First-principles data

LAK on r²SCAN geometries gives an In atom (bonded to 5 O at 2.02 to 2.55 Å) in InGaZnO₄ (amorphous) (no defects, quench #3) (remark: such values missed their lab check, which had only other elements; a learned potential made the glass) a quadrupole coupling C_Q of ¹¹⁵In of -121 MHz.